Relaxed structures from a DFT study of CH3CH2CH2C adsorbed on Al/Cu-terminated θ-CuAl2(101)

They can include metastable forms and reference structures, such as a clean host or a free molecule. Learned potentials proposed many of the starting structures, and made any amorphous part.

A slab (Al48C4Cu24H7), relaxed in rev-vdW-DF2 with the first 30 atoms held:
83
Lattice="12.0884 0 0 -3.0221 11.6434 0 0 0 25" pbc="T T F"
Al 3.979 2.763 6
Al 10.023 2.763 6
Al 0.957 6.644 6
Al 7.001 6.644 6
Al -2.065 10.525 6
Al 3.979 10.525 6
Cu 0 1.254 6.348
Cu 6.044 1.254 6.348
Cu 3.022 5.135 6.348
Cu 9.066 5.135 6.348
Cu 0 9.016 6.348
Cu 6.044 9.016 6.348
Al 0.957 3.626 6.696
Al 7.001 3.626 6.696
Al 3.979 7.507 6.696
Al 10.023 7.507 6.696
Al 0.957 11.388 6.696
Al 7.001 11.388 6.696
Al 2.065 1.235 7.896
Al 8.11 1.235 7.896
Al -0.957 5.116 7.896
Al 5.088 5.116 7.896
Al 2.065 8.997 7.896
Al 8.11 8.997 7.896
Cu 3.022 3.607 8.244
Cu 9.066 3.607 8.244
Cu 0 7.488 8.244
Cu 6.044 7.488 8.244
Cu 3.022 11.369 8.244
Cu 9.066 11.369 8.244
Al 5.082 2.08 8.591
Al 11.12 2.098 8.56
Al 2.05 5.972 8.579
Al 8.092 5.968 8.572
Al -0.975 9.848 8.596
Al 5.086 9.853 8.611
Al 7.008 3.588 9.733
Al 10.037 7.439 9.741
Al 3.985 7.453 9.742
Al 0.967 3.577 9.752
Al 0.981 11.316 9.76
Al 7.025 11.347 9.781
Cu 3.016 2.045 10.15
Cu 9.055 2.05 10.139
Cu -0.004 5.93 10.135
Cu 6.028 5.923 10.138
Cu 3.06 9.823 10.192
Cu 9.055 9.81 10.176
Al 0.978 0.485 10.523
Al 7.012 0.524 10.47
Al 3.978 4.397 10.505
Al 10.032 4.401 10.485
Al 6.983 8.248 10.458
Al 0.963 8.265 10.508
Al 11.133 2.069 11.549
Al 5.07 2.017 11.65
Al 2.009 5.873 11.671
Al 8.065 5.867 11.651
Al -0.996 9.76 11.678
Al 4.997 9.615 11.863
Cu 3.064 0.435 12.028
Cu 0.033 4.322 12.03
Cu 6.046 4.332 12.028
Cu 9.136 8.129 12.001
Cu 2.985 8.155 12.045
Cu 9.095 0.554 12.052
Al 1.687 2.542 12.348
Al 7.751 2.626 12.315
Al 4.705 6.442 12.333
Al 7.739 10.111 12.349
Al -1.323 6.385 12.355
Al 1.671 10.282 12.354
C 6.058 10.618 13.215
H 8.525 11.614 14.443
C 5.754 10.723 14.694
H 4.685 10.969 14.836
H 9.405 1.119 15.041
H 5.902 9.734 15.172
C 9.612 0.119 15.465
C 8.092 11.501 15.454
H 8.328 10.484 15.809
H 11.647 0.573 16.097
H 9.254 0.136 16.508

A slab (Al48C4Cu24H7), relaxed in rev-vdW-DF2 with the first 30 atoms held:
83
Lattice="12.0884 0 0 -3.0221 11.6434 0 0 0 25" pbc="T T F"
Al 3.979 2.763 6
Al 10.023 2.763 6
Al 0.957 6.644 6
Al 7.001 6.644 6
Al -2.065 10.525 6
Al 3.979 10.525 6
Cu 0 1.254 6.348
Cu 6.044 1.254 6.348
Cu 3.022 5.135 6.348
Cu 9.066 5.135 6.348
Cu 0 9.016 6.348
Cu 6.044 9.016 6.348
Al 0.957 3.626 6.696
Al 7.001 3.626 6.696
Al 3.979 7.507 6.696
Al 10.023 7.507 6.696
Al 0.957 11.388 6.696
Al 7.001 11.388 6.696
Al 2.065 1.235 7.896
Al 8.11 1.235 7.896
Al -0.957 5.116 7.896
Al 5.088 5.116 7.896
Al 2.065 8.997 7.896
Al 8.11 8.997 7.896
Cu 3.022 3.607 8.244
Cu 9.066 3.607 8.244
Cu 0 7.488 8.244
Cu 6.044 7.488 8.244
Cu 3.022 11.369 8.244
Cu 9.066 11.369 8.244
Al 5.06 2.084 8.573
Al 11.121 2.094 8.578
Al 2.03 5.946 8.571
Al 8.107 5.969 8.588
Al -0.994 9.845 8.59
Al 5.077 9.835 8.619
Al 7.008 3.552 9.726
Al 3.944 7.428 9.669
Al 0.955 11.332 9.745
Al 6.98 11.345 9.736
Al 0.967 3.562 9.76
Al 10.046 7.445 9.752
Cu 3.007 2.048 10.14
Cu 9.075 2.068 10.143
Cu 6.06 5.888 10.081
Cu 3.011 9.823 10.137
Cu 8.976 9.769 10.149
Cu 0.017 5.94 10.168
Al 6.988 0.596 10.449
Al 0.978 0.506 10.476
Al 4.005 4.37 10.486
Al 10.066 4.393 10.494
Al 1.007 8.252 10.531
Al 6.793 8.194 10.906
Al 8.094 5.833 11.648
Al -0.979 9.769 11.628
Al 5.036 2.003 11.654
Al 11.123 2.032 11.66
Al 2.084 5.901 11.668
Al 4.845 10.106 11.849
Cu 3.045 0.438 12.021
Cu 9.123 0.513 12.046
Cu 0.06 4.322 12.04
Cu 6.069 4.304 12.016
Cu 3.13 8.212 12.039
Cu 9.093 8.206 12.011
Al 4.819 6.422 12.211
Al 7.727 2.562 12.337
Al 1.686 10.327 12.332
Al 8.102 10.75 12.294
Al 1.724 2.556 12.354
Al -1.348 6.413 12.351
C 5.42 8.34 12.514
C 5.952 8.408 13.967
H 6.85 9.06 14.011
H 6.323 7.413 14.299
H 4.634 9.947 14.709
H 4.02 8.308 14.931
C 4.939 8.92 14.993
C 5.488 8.917 16.416
H 6.384 9.553 16.494
H 5.772 7.9 16.727
H 4.745 9.293 17.133

A slab (Al48C4Cu24H7), relaxed in rev-vdW-DF2 with the first 30 atoms held:
83
Lattice="12.0884 0 0 -3.0221 11.6434 0 0 0 25" pbc="T T F"
Al 3.979 2.763 6
Al 10.023 2.763 6
Al 0.957 6.644 6
Al 7.001 6.644 6
Al -2.065 10.525 6
Al 3.979 10.525 6
Cu 0 1.254 6.348
Cu 6.044 1.254 6.348
Cu 3.022 5.135 6.348
Cu 9.066 5.135 6.348
Cu 0 9.016 6.348
Cu 6.044 9.016 6.348
Al 0.957 3.626 6.696
Al 7.001 3.626 6.696
Al 3.979 7.507 6.696
Al 10.023 7.507 6.696
Al 0.957 11.388 6.696
Al 7.001 11.388 6.696
Al 2.065 1.235 7.896
Al 8.11 1.235 7.896
Al -0.957 5.116 7.896
Al 5.088 5.116 7.896
Al 2.065 8.997 7.896
Al 8.11 8.997 7.896
Cu 3.022 3.607 8.244
Cu 9.066 3.607 8.244
Cu 0 7.488 8.244
Cu 6.044 7.488 8.244
Cu 3.022 11.369 8.244
Cu 9.066 11.369 8.244
Al 5.054 2.091 8.592
Al 11.119 2.08 8.581
Al 2.059 5.961 8.603
Al 8.089 5.961 8.621
Al -0.962 9.849 8.595
Al 5.072 9.845 8.583
Al 0.971 11.339 9.749
Al 7.01 11.319 9.749
Al 0.948 3.568 9.795
Al 7.003 3.561 9.763
Al 10.045 7.436 9.775
Al 3.998 7.461 9.753
Cu 9.051 2.05 10.141
Cu 0.015 5.912 10.132
Cu 3.012 9.811 10.143
Cu 9.062 9.792 10.133
Cu 2.997 2.068 10.171
Cu 6.004 5.92 10.165
Al 0.991 0.458 10.467
Al 7.016 0.498 10.498
Al 10.053 4.403 10.517
Al 0.996 8.231 10.499
Al 7.033 8.247 10.506
Al 3.809 4.459 10.603
Al 11.102 1.948 11.576
Al 5.047 2.003 11.617
Al 5.091 9.778 11.629
Al 8.11 5.897 11.69
Al -1 9.752 11.674
Cu 3.057 0.399 12.023
Cu 9.095 0.435 12.027
Cu 6.045 4.318 12.03
Cu 9.102 8.187 12.037
Cu 3.112 8.259 12.041
Cu -0.028 4.244 12.118
Al 1.858 6.067 12.08
Al 7.689 2.511 12.348
Al 1.691 10.293 12.343
Al 7.743 10.297 12.339
Al 1.592 2.387 12.363
Al 4.671 6.421 12.356
Al -0.963 6.831 12.366
C 0.364 5.789 13.359
H 10.207 4.087 14.137
C 0.445 5.588 14.857
H 1.076 4.708 15.092
C 10.438 4.133 15.215
H -1.543 6.293 15.339
H 0.961 6.458 15.308
H 11.042 3.243 15.458
C -0.909 5.417 15.572
H 9.484 4.056 15.759
H -0.733 5.445 16.66

A slab (Al48C4Cu24H7), relaxed in rev-vdW-DF2 with the first 30 atoms held:
83
Lattice="12.0884 0 0 -3.0221 11.6434 0 0 0 25" pbc="T T F"
Al 3.979 2.763 6
Al 10.023 2.763 6
Al 0.957 6.644 6
Al 7.001 6.644 6
Al -2.065 10.525 6
Al 3.979 10.525 6
Cu 0 1.254 6.348
Cu 6.044 1.254 6.348
Cu 3.022 5.135 6.348
Cu 9.066 5.135 6.348
Cu 0 9.016 6.348
Cu 6.044 9.016 6.348
Al 0.957 3.626 6.696
Al 7.001 3.626 6.696
Al 3.979 7.507 6.696
Al 10.023 7.507 6.696
Al 0.957 11.388 6.696
Al 7.001 11.388 6.696
Al 2.065 1.235 7.896
Al 8.11 1.235 7.896
Al -0.957 5.116 7.896
Al 5.088 5.116 7.896
Al 2.065 8.997 7.896
Al 8.11 8.997 7.896
Cu 3.022 3.607 8.244
Cu 9.066 3.607 8.244
Cu 0 7.488 8.244
Cu 6.044 7.488 8.244
Cu 3.022 11.369 8.244
Cu 9.066 11.369 8.244
Al 5.084 2.079 8.592
Al 11.119 2.097 8.562
Al 2.053 5.973 8.578
Al 8.093 5.969 8.572
Al -0.976 9.847 8.592
Al 5.087 9.855 8.61
Al 7.009 3.588 9.732
Al 10.039 7.439 9.741
Al 3.987 7.454 9.743
Al 0.968 3.576 9.751
Al 0.979 11.315 9.755
Al 7.025 11.345 9.79
Cu 3.019 2.045 10.148
Cu 9.058 2.047 10.143
Cu -0.002 5.929 10.134
Cu 6.03 5.924 10.139
Cu 3.061 9.824 10.193
Cu 9.056 9.809 10.173
Al 0.979 0.486 10.522
Al 7.019 0.522 10.473
Al 3.982 4.396 10.505
Al 10.036 4.397 10.485
Al 6.985 8.25 10.459
Al 0.966 8.263 10.506
Al 5.076 2.016 11.649
Al 11.135 2.068 11.56
Al 2.012 5.873 11.671
Al 8.068 5.865 11.651
Al -0.998 9.76 11.673
Al 4.998 9.635 11.86
Cu 3.067 0.436 12.025
Cu 0.037 4.321 12.029
Cu 6.048 4.332 12.028
Cu 9.139 8.127 12.001
Cu 2.991 8.156 12.044
Cu 9.104 0.558 12.073
Al 1.695 2.547 12.346
Al 7.765 2.639 12.315
Al 4.707 6.441 12.336
Al 1.658 10.27 12.348
Al -1.32 6.383 12.354
Al 7.745 10.108 12.352
C 6.068 10.618 13.231
H 3.621 10.726 14.544
H 7.4 0.671 14.696
C 5.773 10.668 14.716
H 5.813 9.642 15.132
C 4.415 11.279 15.081
H 6.564 11.235 15.244
C 4.138 11.26 16.581
H 6.183 0.065 16.811
H 4.135 10.231 16.971
H 7.927 0.181 17.133

A slab (Al48C4Cu24H7), relaxed in rev-vdW-DF2 with the first 30 atoms held:
83
Lattice="12.0884 0 0 -3.0221 11.6434 0 0 0 25" pbc="T T F"
Al 3.979 2.763 6
Al 10.023 2.763 6
Al 0.957 6.644 6
Al 7.001 6.644 6
Al -2.065 10.525 6
Al 3.979 10.525 6
Cu 0 1.254 6.348
Cu 6.044 1.254 6.348
Cu 3.022 5.135 6.348
Cu 9.066 5.135 6.348
Cu 0 9.016 6.348
Cu 6.044 9.016 6.348
Al 0.957 3.626 6.696
Al 7.001 3.626 6.696
Al 3.979 7.507 6.696
Al 10.023 7.507 6.696
Al 0.957 11.388 6.696
Al 7.001 11.388 6.696
Al 2.065 1.235 7.896
Al 8.11 1.235 7.896
Al -0.957 5.116 7.896
Al 5.088 5.116 7.896
Al 2.065 8.997 7.896
Al 8.11 8.997 7.896
Cu 3.022 3.607 8.244
Cu 9.066 3.607 8.244
Cu 0 7.488 8.244
Cu 6.044 7.488 8.244
Cu 3.022 11.369 8.244
Cu 9.066 11.369 8.244
Al 5.072 2.091 8.577
Al 11.115 2.086 8.572
Al 2.046 5.965 8.596
Al 8.11 5.974 8.613
Al 5.082 9.842 8.59
Al -0.971 9.86 8.557
Al 0.972 3.557 9.742
Al 7.007 3.571 9.74
Al 0.969 11.34 9.749
Al 7.008 11.348 9.736
Al 4.002 7.435 9.758
Al 10.051 7.465 9.789
Cu 3.018 2.048 10.134
Cu 9.05 2.042 10.138
Cu 3.018 9.807 10.149
Cu 9.054 9.809 10.146
Cu -0.011 5.927 10.177
Cu 6.079 5.942 10.189
Al 0.964 0.521 10.485
Al 7 0.517 10.505
Al 3.985 4.384 10.507
Al 10.014 4.362 10.454
Al 0.986 8.242 10.52
Al 7.011 8.289 10.47
Al -0.943 9.833 11.525
Al 5.07 9.78 11.649
Al 5.031 1.992 11.67
Al 11.086 1.985 11.655
Al 2.026 5.878 11.678
Al 8.017 5.74 11.837
Cu 3.058 0.439 12.027
Cu 9.066 0.452 12.028
Cu 0.075 4.246 12.005
Cu 6.009 4.274 12.041
Cu 3.066 8.196 12.028
Cu 9.104 8.317 12.072
Al 7.727 2.562 12.334
Al 1.688 10.303 12.346
Al 7.742 10.384 12.317
Al 1.7 2.499 12.357
Al -1.337 6.213 12.355
Al 4.692 6.397 12.354
C 9.064 6.728 13.215
H -1.364 8.819 14.456
C 8.742 6.737 14.696
H 7.876 7.4 14.889
H 8.419 5.724 15.003
H -1.331 6.485 15.435
C -1.747 8.612 15.468
C 9.9 7.16 15.619
H 9.502 9.303 15.646
H -0.946 8.86 16.179
H 9.586 6.981 16.662
